Simulation summary

At the LAK ΔSCF on r2SCAN geometries level, the nearest metal to an H on metal at interstitial H (charge -1) in Ga₂O₃ in the amorphous state (remark: not checked against measurements; a learned potential made the glass; without the cell's charged background, about 0.2 eV higher per unit of positive charge; some sites aren't minima in HSE06; some sites include a lasting rearrangement of the glass; most sites probably have a lower form) shows a ΔE_B(Ga 2p) relative to the Ga average in the defect-free film (mean of 33 sites where the atom is Ga) of -0.39 eV, a minimum Ga 2p core-level binding-energy shift over 33 Ga sites (relative to the Ga mean in the defect-free film) of -0.86 eV, a Ga 2p core-level binding energy shift relative to the Ga average in the defect-free film (maximum over 33 sites where the atom is Ga) of 0.11 eV, a Ga 2p core-level shift (CLS) from the mean Ga 2p binding energy of the defect-free film, averaged over the 18 sites with 3 O and 1 H nearest neighbours of -0.32 eV, a Ga 2p core-level shift (CLS) from the mean Ga 2p binding energy of the defect-free film, averaged over the 12 sites with 4 O and 1 H nearest neighbours of -0.47 eV and a Ga 2p core-level shift (CLS) from the mean Ga 2p binding energy of the defect-free film, averaged over the 3 sites with 5 O and 1 H nearest neighbours of -0.49 eV.

According to PBEsol on HSE06 geometries, the N_O–Sc_Hf complex in ordered Hf₀.₅Zr₀.₅O₂ [Pc] (polar orthorhombic phase, Hf and Zr in alternate (001) planes, charge +3, spin 1/2, on the O site with 2 Hf and 1 Zr at a mean 2.11 Å, about C1 symmetry, nucleus: Hf with 6 O at 2.05 to 2.23 Å and 1 N at 2.30 Å, 2.3 Å from the atom with the most spin) (remark: the isotropic part lacks core polarization) has an A_iso(¹⁷⁷Hf) of -6.89 MHz and an axial part (A∥ − A_iso)/2 of the ¹⁷⁷Hf hyperfine tensor of 0.82 MHz.

According to r²SCAN, amorphous indium silicon oxide (In:Si = 14:1 in atomic ratio) with interstitial hydrogen (remark: a learned potential made the glass; not checked against measurements; the RPA puts such levels lower in energy; some of its traps are shallow in r2SCAN, and may ionise in a larger cell) has a spread (σ) between samples of the ε(+1/-1) level, each charge at its own most stable site of 0.15 eV.

According to HSE06 on r2SCAN geometries, an H atom (of a hydroxyl; nearest O at 0.975 and 2.03 Å; its O has In at 2.10 Å (which has 5 O), Zn at 2.14 Å (4 O), Zn at 2.23 Å (4 O)) at interstitial H (charge +1; as a hydroxyl; nearest metals Zn at 2.3 Å, Zn at 2.6 Å, In at 2.7 Å, Ga at 2.7 Å and Zn at 2.7 Å) in amorphous InGaZnO₄ generated with a cooling rate of 270 K/ps (remark: such values missed their lab check, which had only other elements; a learned potential made the glass) has a ²H QCC (C_Q) of 0.267 MHz and a η (EFG) of 0.07.

At the r2SCAN-D4//ωB97X-D3(BJ) level, the gas-phase ion-pair formation e⁻ + AsMe2(NHtBu) → AsMe(NHtBu)⁺ + CH3⁻ + e⁻ (remark: not checked against measurements) shows an E_th (thermochemical, 0 K) of 8.82 eV.

According to transition-state theory with Eckart tunneling on ωB97M-V//ωB97X-D3(BJ), the ligand-exchange pathway from AlHCl₂ + SiH₄ to AlH₂Cl + SiH₃Cl in the gas phase (remark: not checked against measurements) has a log₁₀ of the second-order rate constant (cm³ molecule⁻¹ s⁻¹) in the infinite-pressure limit at 100 °C of -24.3, a log₁₀ of the second-order rate constant (cm³ molecule⁻¹ s⁻¹) in the infinite-pressure limit at 200 °C of -21.9, a log₁₀ of the second-order rate constant (cm³ molecule⁻¹ s⁻¹) in the infinite-pressure limit at 300 °C of -20.3 and a log₁₀ of the second-order rate constant (cm³ molecule⁻¹ s⁻¹) in the infinite-pressure limit at 400 °C of -19.2.

According to r²SCAN, the C_N–Mg_B complex in boron nitride [F4̄3m] (most stable geometry for each charge state) (remark: not checked against measurements) has a defect relaxation volume in charge state -1 at E_F = E_VBM of 11.8 Å3, a relaxation volume ΔV_rel of the -1 charge state, Fermi energy at the conduction band edge of 11.3 Å3, a gradient of formation energy against tensile biaxial strain, (001) plane, charge -1, p-type limit (E_F at VBM) of -455 meV/%, a strain derivative of the defect formation energy for uniaxial stress along [110] (tensile strain positive), charge state -1, E_F at the VBM, minimum over defect orientations of -254 meV/% and a max ∂E_form/∂ε for [110] uniaxial stress, tension positive, maximum taken over orientations, charge state q = -1, ε_F = VBM of -204 meV/%.

According to optB88-vdW//rev-vdW-DF2, the reaction Mo(N(CH3)2)2* + H* → Mo(N(CH3)2)* + HN(CH3)2* on Mo/Si-terminated tetragonal MoSi2(110) (remark: this method puts whole depositions too far uphill) has a reaction energy with each species adsorbed separately of 0.65 eV.

At the harmonic transition-state theory on RPBE//rev-vdW-DF2 level, the reaction SiH3Cl* → SiH2Cl* + H* on Ni/Si-terminated NiSi(111) precovered with 7.8 Ni per nm² (1.16 nm² cell) (remark: an adsorbed state may be short-lived; it may split as it lands; the saddle is mainly another motion than the bond's breaking) shows a log₁₀ of the forward rate constant k_f (s⁻¹) at 200 °C of 13.0, a log₁₀ of the forward rate constant k_f (s⁻¹) at 300 °C of 13.1 and a log₁₀ of the forward rate constant k_f (s⁻¹) at 400 °C of 13.1.

At the r2SCAN molecular dynamics level, a primary knock-on antimony atom in antimony tritelluride (tetradymite structure, recoiling atom with 6 Te bonds, 140-atom supercell, 0 K, at the r2SCAN+rVV10 lattice, about 3° off the direction of one bond, heading into that neighbour, 3° from the nearest bond, 54° from the c axis, trajectory line 0.1 Å from the Te atom 3.0 Å ahead, single trajectory, PKA energy 14.3 eV) shows a recoil atom kinetic energy after 78.21 fs of 0.29 eV, a recoil atom kinetic energy after 115.29 fs of 0.47 eV, a recoil atom kinetic energy after 172.8 fs of 0.35 eV, a recoil atom kinetic energy after 255.3 fs of 0.17 eV, a recoil atom kinetic energy after 382.8 fs of 0.20 eV and a recoil atom kinetic energy after 577.8 fs of 0.05 eV.

According to r²SCAN, Sc on Hf's site next to W on Hf's site in monoclinic HfO2 [P21/c] (charge +1) has a Bader charge of one O atom 3.0 Å from the defect center (higher value of the 2 types at that distance) of -1.28 e, a net Bader charge of one oxygen atom located 3.3 Å from the centre of the defect of -1.26 e, a net Bader charge of one hafnium atom located 3.3 Å from the centre of the defect of 2.66 e, a net Bader charge of one oxygen atom located 3.4 Å from the centre of the defect of -1.35 e, an avg. Bader charge (2 O sites, 3.8 Å from defect center) of -1.31 e and an avg. Bader charge (2 Hf sites, 4.4 Å from defect center) of 2.65 e.

At the TASK level, an O vacancy with added 2 F near the interface of SiO2 on Si0.75Ge0.25(001) strained to Si (0.4 Å from interface 1 on the amorphous SiO₂ side) (remark: one site in one model; one charge is only metastable; the same calculation in HSE06 missed its lab check) shows a Fermi level position above the Si₀.₇₅Ge₀.₂₅ VBM where the stable charge state changes between +2 and 0 of -1.14 eV.

According to PBEsol on r2SCAN geometries, dissolved Pd in TaSi2 [P6222] (rich limits set by the pure elements or spontaneous vacancies, ignoring other compounds) (remark: the same calculation in r2SCAN missed its lab check; this route is in doubt) has an equilibrium activation energy Q for diffusion via Ta vacancies in the Ta-rich limit, measured from its lowest-energy site of 10.47 eV and a Q (V_Ta mechanism, equilibrium, Si-rich, from the most stable site) of 6.81 eV.

According to r²SCAN, a Zn atom (bonded to 4 O; to 5 O without the defect; 2.18 Å from the defect) at an O vacancy with two H 3.6 and 3.9 Å away (charge +2; as one H on metal and a hydroxyl; the missing O was bonded to 1 In and 3 Zn; the metals nearest to the vacant site are Zn at 1.7 Å, Zn at 2.2 Å, Zn at 2.2 Å, In at 2.5 Å and Zn at 3.0 Å) in amorphous multicomponent oxide with In, Ga and Zn cations in a mole ratio of 2:1:3 (remark: such values missed their lab check; a learned potential made the glass) has a C_Q(⁶⁷Zn) of -18.3 MHz and a η (EFG) of 0.64.

At the r2SCAN+rVV10 level, originally adsorbate-free Si(111) in the (2×2) adatom/rest-atom reconstruction, with 2.6 Br nm⁻² added by adsorption (surface unit cell of 1.53 nm²) shows a mean atoms-in-molecules (AIM) charge by Bader partitioning for added Br with Si coordination number 1 of -0.69 e and a mean Br-Si bond length for added Br bonded to 1 Si of 2.248 Å.

According to DD-r2SCAN, the F_O–Va_Sc complex in cubic scandium(III) oxide [Ia3̄] (most stable geometry for each charge state) (remark: not checked against measurements) has a lowest eigenvalue of the elastic dipole tensor in charge state -2, with the Fermi level at the VBM (positive for lattice expansion) of 5.1 eV, a second-largest principal value of the elastic dipole tensor P_ij at q = -2 with the Fermi level at the valence band edge (positive sign for expansion) of 7.3 eV and a highest elastic dipole principal value for the defect with charge -2, Fermi level at the top of the valence band (expansion positive) of 14.1 eV.

At the RPBE//r2SCAN+rVV10 level, the reaction Cr* + 3 F* + 2 Ga(NMe2)3(g) → Cr vacancy + CrF(NMe2)2(g) + 2 GaF(NMe2)2(g) at a top Cr atom (originally bonded to 5 F) on CrF3(01-12) at its fivefold site (1.27 nm² cell) (remark: r2SCAN+rVV10 missed its lab check on which materials etch; includes a rearrangement of the surface) shows an overall reaction energy, normalized per atom removed of 2.28 eV.

According to LDA, calcium- and zirconium-codoped wurtzite AlN, with 8.33% and 8.33% of cation sites occupied, respectively (film orientation (0001), biaxial strain -1%, one Al₄₀Ca₄Zr₄N₄₈ SQS, switching path: uniform, via layered hexagonal) (remark: the same calculation in r2SCAN+rVV10 missed its lab check; real films switch at far lower fields) has a homogeneous-switching coercive field from the path's steepest slope, forward of 33.2 MV/cm and an intrinsic E_c from the steepest slope of the path (backward) of 31.8 MV/cm.

According to r2SCAN + T-matrix, interstitial Ni in 4H-SiC [P63mc] (4H polytype, charge +1, 1 unpaired electron) (remark: not checked against measurements; the defect's scattering is probably a little low; a charged defect's resonance can depend on the cell's size; leaves out scattering by the defect's spin or reorientation; rough, as its electronic state depends on the k-points) has a lowest resonance frequency in phonon scattering from the phase shifts, including broad resonances of 2.8 THz.

At the harmonic transition-state theory on rev-vdW-DF2 level, the surface reaction AlI₃_ads → AlI₂_ads + I_ads on RhAl(110), Al/Rh termination (remark: this method missed its lab check on barriers; it probably has a faster way to split; no saddle, as the path falls straight to the products) shows a log₁₀ of the forward rate constant k_f (s⁻¹) at 200 °C of 12.3, a log₁₀ of the forward rate constant k_f (s⁻¹) at 300 °C of 12.2 and a log₁₀ of the forward rate constant k_f (s⁻¹) at 400 °C of 12.2.

According to r2SCAN+rVV10, an unsupported monoclinic θ-Al₂O₃(010) film (C2/m, 7 cation layers) (clean slab, indexed to a 11.8 × 2.9 × 5.6 Å bulk cell) (remark: not checked against measurements) has a diagonal component of the surface stress tensor along the 5.61 Å cell edge (tension positive) of -0.37 N/m, a surface stress ⊥ 5.61 Å cell edge (+ tensile, − compressive) of 3.41 N/m and a magnitude of the surface stress f_xy (x along the 5.61 Å cell edge) of 0.58 N/m.

At the r2SCAN + T-matrix level, Pᵢ in magnesia [Fm3̄m] (charge state +3) (remark: not checked against measurements; the defect's scattering is probably a little low; a charged defect's resonance can depend on the cell's size) shows a lowest resonance frequency in phonon scattering from the phase shifts, including broad resonances of 5.0 THz.

At the harmonic transition-state theory on rev-vdW-DF2 level, the reaction TiCpCl3* → TiCl3* + (Cp)* on Al-terminated γ-TiAl(110) precovered with 7.3 Cl per nm² (1.37 nm² surface supercell) (remark: this method missed its lab check on clean surfaces' barriers; the surface itself rearranges; the program warned about an electronic state; counts from the reactant's rearranged layer; the search may have missed a lower arrangement of the layer; may include a further rebuilding of the surface; the layer is metastable; a lower path may have been missed; only an estimate, as no saddle converged; may be too fast, as any rise to the separated fragments isn't counted) shows a log10 γ (reaction probability per gas-phase collision with the surface, no blocking by the layer, 300 °C) of -16.9.

According to HSE06-D3(BJ)//r2SCAN+rVV10, the reaction In(CH3)3(g) → In(CH3)2* + CH3* (dissociative adsorption) at two atoms of one trimer (bare As and bare As) on clean InAs(111)B(2×2) slab (surface cell area 1.92 nm²) (remark: not checked against measurements) has an adsorption energy before reaction (negative if bound) of -0.87 eV and a ΔE_rxn from the separated reactants to the product, at the most favourable site found of -1.56 eV.

At the r²SCAN level, Mn_In in bixbyite indium sesquioxide (In site surrounded by 6 O atoms averaging 2.19 Å away, m_tot(q = +1) = 3 μB, m_tot(q = 0) = 4 μB, q = +1 not in its ground-state configuration) shows a mass-weighted atomic displacement between the relaxed +1 and 0 charge states of 2.39 amu^½ Å and a maximum displacement of any atom between the q = +1 and q = 0 geometries of 0.28 Å.

According to r2SCAN+rVV10, a shorted capacitor of wurtzite Ga0.67Sc0.33N (0001) between Ti-ended TiC(111) electrodes (8 cation planes thick, ordered alloy with zigzag chains of the rarer cation, rock-salt TiC strained to fit the film, single domain, planes counted from the interface that the polarization points away from) (remark: not checked against measurements; the electrode is strained by up to 6.3%; an interface reacted) has a Bader charge averaged over the cations in cation plane 7 of 1.25 e and a Bader charge averaged over the cations in cation plane 8 of 0.67 e.

At the r²SCAN level, an O atom (bonded to 3 In and 1 Ga; to 2 In and 1 Ga without the defect; 3.38 Å from the defect) at an O vacancy with one H 3.2 Å away (charge -1; as H on metal; the missing O was bonded to 1 In and 2 Ga; the metals nearest to the vacant site are In at 1.7 Å, Ga at 1.7 Å, Ga at 2.2 Å, Ga at 2.6 Å and Ga at 3.5 Å) in amorphous InGaO_x (In/Ga = 1/1) (remark: such values missed their lab check; a learned potential made the glass; metals trap two of the electrons, and in HSE06 such forms are almost never as stable as charge +1; includes a lasting rearrangement of the glass) shows a ¹⁷O quadrupole coupling C_Q (eQV_zz/h) of 3.39 MHz and a η (EFG) of 0.89.

According to harmonic transition-state theory on rev-vdW-DF2, the reaction Al(MeCp)* → Al* + (MeCp)* on Al-terminated D023-ZrAl3(110) (remark: this method missed its lab check on barriers; DFT didn't follow the whole path) has a log₁₀ of the forward rate constant k_f (s⁻¹) at 200 °C of 6.2, a log₁₀ of the forward rate constant k_f (s⁻¹) at 300 °C of 7.3, a log₁₀ of the forward rate constant k_f (s⁻¹) at 400 °C of 8.1, a log10(k_rev/s⁻¹) at 300 °C, per site at unit coverages of 6.6 and a log₁₀ of the surface reaction probability per collision from the gas phase at 300 °C of 0.0.

According to rev-vdW-DF2//r2SCAN+rVV10, the etch step (*Ge)2(*GeH)Ge(OH) + HF(g) → (*Ge)(*GeH)GeF(OH) + *GeH (HF breaking the Ge-Ge back bond) on Ge(100)-(2×1):H with one H per dimer atom (1.28 nm² supercell) (remark: not checked against measurements) has a reactant adsorption energy (negative if bound) of -0.63 eV and a ΔE (separated reactants → product) of 0.10 eV.

At the r²SCAN level, nickel disilicide [Fm3̄m] (fluorite structure, (001)[100] shear, other stress components relaxed) (remark: not checked against measurements) shows an engineering shear strain at peak shear stress of 24.5 %.

At the optB88-vdW on rev-vdW-DF2 geometries level, an ordered monolayer of the phosphonic acid C12H11O3P (R-PO(OH)2 → RPO3H* + ½ H2, R = biphenyl-4-yl) on clean cobalt (0001) surface (3.17 molecules per square nanometre, with 1 in the computational cell) (remark: not checked against measurements) shows a grafting energy per molecule from the vapour onto the ungrafted surface (favourable when negative) of -2.72 eV.

At the DD-RSH-CAM level, Ga on Nb's site in B-Nb2O5 [C2/c] shows a trap level E_t − E_v (0/−) of 1.72 eV and a trap depth E_c − E_t (0/−) of 3.09 eV.